First-principles data

According to r²SCAN, Ti$_{3}$Au$_{4}$Al$_{2}$ (space group P$\bar{3}$m1) has a heat of formation of -0.4 eV per atom.
According to r²SCAN+rVV10, C$_{5}$H$_{5}$ClNO$_{4}$Re (space group P2$_{1}$/c) has a heat of formation of -0.6 eV per atom.
At the r²SCAN+rVV10 level, C$_{16}$H$_{19}$I$_{3}$N$_{2}$ (space group C2/m) shows a heat of formation of -0.1 eV per atom.
According to r²SCAN+rVV10, NbV$_{2}$Te$_{6}$ (space group C2/m) has a heat of formation of -0.5 eV per atom.
According to r²SCAN, CaLaCuAl (space group F$\bar{4}$3m) has a heat of formation of -0.2 eV per atom.
At the r²SCAN level, LaAu$_{10}$Bi (space group Pmmm) shows a heat of formation of -0.2 eV per atom.
At the r²SCAN level, TaNbSe3 (space group P21/m) shows a heat of formation of -0.9 eV per atom.
At the r²SCAN level, Ta$_{4}$Pt$_{5}$Ge$_{5}$ (space group I$\bar{4}$) shows a heat of formation of -0.5 eV per atom.
At the r²SCAN+U level, SrMgMn(PO$_{4}$)$_{2}$ (space group P$\bar{1}$) shows a heat of formation of -2.9 eV per atom.
According to r²SCAN+U+rVV10, KAgFeBr5 (space group C2/c) has a heat of formation of -0.9 eV per atom.
At the r²SCAN level, NiCu$_{2}$Zn (space group I$\bar{4}$m2) shows a heat of formation of -0.1 eV per atom.
At the r²SCAN level, SrCu$_{3}$Pd$_{4}$O$_{12}$ (space group Im$\bar{3}$) shows a heat of formation of -0.9 eV per atom.
According to r²SCAN, AuLa6N (space group R-3) has a heat of formation of -0.6 eV per atom.
At the r²SCAN level, Y$_{2}$Ni$_{4}$Zn$_{5}$ (space group Fmmm) shows a heat of formation of -0.3 eV per atom.
At the r²SCAN+rVV10 level, C26H20Eu2N4O18 (space group P-1) shows a heat of formation of -0.6 eV per atom.
According to r²SCAN+rVV10, PbHfBr$_{6}$ (space group C2/m) has a heat of formation of -1.3 eV per atom.
At the r²SCAN level, CaAl$_{7}$ (space group Fm$\bar{3}$m) shows a heat of formation of 0.0 eV per atom.
At the r²SCAN level, Ti$_{3}$Ni$_{2}$Rh (space group P2/m) shows a heat of formation of -0.5 eV per atom.
At the r²SCAN level, barium metagermanate (space group C2/c) shows a heat of formation of -2.4 eV per atom.
According to r²SCAN, Sc$_{4}$PdIn$_{3}$ (space group P4/mmm) has a heat of formation of -0.6 eV per atom.
According to r²SCAN+rVV10, HfSbSe$_{4}$ (space group C2/m) has a heat of formation of -0.8 eV per atom.
According to r²SCAN, Nb$_{2}$Pd$_{9}$Zn (space group P4/mmm) has a heat of formation of -0.4 eV per atom.
According to r²SCAN+rVV10, Cs$_{5}$BiH$_{2}$ (space group Cmcm) has a heat of formation of -0.4 eV per atom.
According to r²SCAN+rVV10, C16H21NO2 (space group P21) has a heat of formation of -0.2 eV per atom.